Calculated properties

Compound, Symmetry, Case, Theory, Remark, Substitution energy E_sub [eV]
In₂Ga₆Se₇S, -, "Br substitutional on Se (site 1 of 7) in a sheet, 1 out of 14", DFT-HSE06, doubtful: this method may have relaxed the cell to another structure than the given one, 1.5
Ti6N, C2/m, "W substituting for Ti, 1 in 24", r2SCAN+SOC, doubtful: it includes the strain energy of another functional's geometry, 0.8
Nb₂AlSb₃, "P4̄m2, No. 115", "Bi substitutional on Sb (8-fold site), 1 out of 24", r2SCAN+SOC, doubtful: it includes the strain energy of another functional's geometry, 1.2
L10 AuCu, "P4/mmm, No. 123", "Sn substitutional on Au, 1 out of 16", DFT-PBEsol, doubtful: two programs disagree under PBEsol, 0.2
Ge3Bi2S6, Cm, "As substituting for S (site 3 of 6), 1 in 18", DFT-r2SCAN, doubtful: it includes the strain energy of another functional's geometry, 0.3
cubic indium digermanate, -, "Sc substitutional on In, 1 out of 8", SevenNet-l3i5+D3(BJ) (machine-learned potential), -, -4.9
LaTiGe₃, "P6₃/mmc, No. 194", "Gd substitutional on La, 1 out of 6", DFT-PBEsol, -, 0.4
Ba₃ZnN₂O, "P4/mmm, No. 123", "As substitutional on N, 1 out of 8", LAK, doubtful: it includes the strain energy of another functional's geometry, -0.1
W3Mo3Al2, Pmm2, "Mn substituting for W (site 1 of 2), 1 in 12", DFT-PBEsol, -, 0.4
SrLa₄, "I4/mmm, No. 139", "Ta substitutional on Sr, 1 out of 5", DFT-HSE06, -, 2.9
ScTaGa, "P4/nmm, No. 129", "Sn substitutional on Ga, 1 out of 8", MS1, doubtful: it includes the strain energy of another functional's geometry, 0.0
Ti2Nb2CN3, P4mm, "O substituting for N (site 3 of 3), 1 in 12", MACE-MPA-0 (machine-learned potential), -, -1.3
ZnGePAs, "I2₁2₁2₁, No. 24", "Sn substitutional on Ge, 1 out of 8", DFT-HSE06, doubtful: it includes the strain energy of another functional's geometry, 0.1
B2 IrAl, Pm-3m, "Ti substituting for Al, 1 in 16", r2SCAN+rVV10, doubtful: it includes the strain energy of another functional's geometry, 0.3
Cu₃NbSeTe₃, "R3m, No. 160", "P substitutional on Se, 1 out of 4", DFT-HSE06, doubtful: it includes the strain energy of another functional's geometry, 1.8
Cu₂B₂S₃Se, "C2, No. 5", "Hg substitutional on Cu, 1 out of 8", MACE-MPA-0+D3(BJ) (machine-learned potential), -, 1.3
In₄NPAs₂, "P4̄2m, No. 111", "S substitutional on As, 1 out of 8", DFT-HSE06, -, -0.8
wurtzstannite CZGeS, -, "Bi substitutional on S (site 1 of 3), 1 out of 16", r2SCAN+D3(BJ), doubtful: it includes the strain energy of another functional's geometry, 2.8
GeAs₂Te₄, "R3̄m, No. 166", "Cl substitutional on Te (6-fold site), 1 out of 16", DFT-r2SCAN, doubtful: it includes the strain energy of another functional's geometry, -0.4
WAl3, Pmm2, "Ta substituting for W, 1 in 8", DFT (LDA), doubtful: it includes the strain energy of another functional's geometry, -0.3
La₂MoO₆, "P2₁/c, No. 14", "Nb substitutional on Mo, 1 out of 4", r2SCAN-L, doubtful: it includes the strain energy of another functional's geometry, -0.4
Mo3Te4, R-3, "Hf substituting for Mo, 1 in 12", PET-OMAD-S+D3(BJ) (machine-learned potential), -, -0.5
ordered CaGa₀.₅Al₀.₅, "Cmcm, No. 63", "In substitutional on Ga, 1 out of 8", DFT-r2SCAN, -, 0.1
Ba₂LaTaO₆, "R3̄, No. 148", "Sr substitutional on Ta, 1 out of 4", DFT-r2SCAN, -, 9.8